DFT results

fluorine substituting for oxygen in amorphous InGaZnO₄ (at an O site originally bonded to Ga at 1.90 Å, Zn at 2.13 Å, In at 2.18 Å, In at 2.25 Å) was studied in HSE06 (relaxed in HSE06) (remark: a learned potential made the glass; not checked against measurements; one site in one model), where its reaction energy of filling the O vacancy (negative if favourable) (from ½F2, charge 0 when empty and +1 when filled, Fermi level at the conduction band minimum) equals -4.45 eV and its reaction energy of filling the O vacancy (negative if favourable) (from ½F2, charge +2 when empty and +1 when filled, Fermi level at the conduction band minimum) equals -4.62 eV.